{"formula": "surface reaction of adsorbed NH₂ with adsorbed O, giving adsorbed NH and OH, on the mixed Sc/Si-terminated (010) face of ScSi with axes ordered c < a < b", "xc": "RPBE//rev-vdW-DF2", "remark": "not checked against measurements", "ΔrE for separately adsorbed species [eV]": 0.82}
{"formula": "reaction IrCp(CO)2* → IrCp(CO)* + CO* on Ir(100)", "xc": "optB88-vdW//rev-vdW-DF2", "remark": "this method puts whole depositions too far uphill; an adsorbate's ring lies on the surface, and has nearly left its metal", "ΔrE for separately adsorbed species [eV]": -0.45}
{"formula": "clean Pt(111)", "case": "reaction GeH4 → GeH3* + H* (dissociative adsorption), 1.07 nm² cell", "xc": "r²SCAN+rVV10", "remark": "not checked against measurements; its electronic state is in doubt", "reaction energy relative to the separated reactants, product at the best site found [eV]": -1.92}
{"formula": "ligand dissociation (Al(N(CH₃)₂)3Cl* → Al(N(CH₃)₂)2Cl* + N(CH₃)₂*) on the Al/Ru termination of RuAl(110)", "xc": "r²SCAN+rVV10//rev-vdW-DF2", "remark": "this method puts whole depositions too far uphill; the slab's lower magnetic state isn't used", "ΔrE for separately adsorbed species [eV]": -0.47}
{"formula": "fragmentation of surface-bound SiH₃N(CH₃)₂ into surface-bound N(CH₃)₂ and SiH₃ on silicon-terminated TaSi₂(10-12) with 11.8 predeposited silicon atoms per square nanometer", "case": "1.53 nm² cell", "xc": "optB88-vdW//rev-vdW-DF2", "remark": "not checked against measurements", "ΔrE for separately adsorbed species [eV]": -0.66}
{"formula": "amorphous La2Si2O7", "case": "reaction Si-O + HF → Si-F + H-O of one molecule with one Si-O bond, at one 1.63 Å bond picked for a low transition state, with the attacked Si bonded to 4 O, and the leaving O to 1 Si and 2 La at angles of 94° and 133° to the bond", "xc": "PBE0-D3(BJ) on r²SCAN+rVV10 geometries", "remark": "the same calculation in r2SCAN+rVV10 missed its lab check on reaction energies; a learned potential made the glass; other bonds change too; the search is unsure in glasses with a metal; the molecule splits at another bond first; the attacked bond doesn't fully break", "net reaction energy E_rxn (reference: molecule in vacuum and empty glass matrix, negative values favorable) [eV]": -0.35}
{"formula": "decomposition CHNH₂* → NH₂* + CH* on CuAl(001) in its η2 phase (Al/Cu-terminated, axes b < c < a)", "xc": "optB88-vdW//rev-vdW-DF2", "remark": "not checked against measurements", "ΔrE for separately adsorbed species [eV]": -0.79}
{"formula": "amorphous SiOCN with 11 at.% H (Si₄₀O₄₀N₁₈C₁₀H₁₄ model)", "case": "reaction Si-O + HBr → Si-Br + H-O of one molecule with one Si-O bond, at one 1.63 Å bond picked for a low transition state, with the attacked Si bonded to 4 O, and the leaving O to 2 Si at an angle of 156° to the bond", "xc": "rev-vdW-DF2 on r²SCAN+rVV10 geometries", "remark": "the same calculation in r2SCAN+rVV10 missed its lab check on reaction energies; the glass is a bond-switching model", "net reaction energy E_rxn (reference: molecule in vacuum and empty glass matrix, negative values favorable) [eV]": 0.08}